First-principles data

wurtzite SiGe (space group P63mc) / PBEsol / polycrystalline longitudinal elastic wave velocity vl: 6.321 km/s / transverse sound velocity vt of the polycrystalline aggregate: 3.803 km/s / Debye temperature ΘD from the average sound velocity: 452.4 K